First-principles data

We ran DFT-r2SCAN on an O atom (bonded to 3 Ga at 1.80 to 1.99 Å) in melt-quenched amorphous InGaZnO4 (quench rate 270 K/ps) (melt-quench model no. 4, without defects) (remark: such values missed their lab check; a learned potential made the glass) and found that its ¹⁷O C_Q is 4.45 MHz and its η (EFG) is 0.44.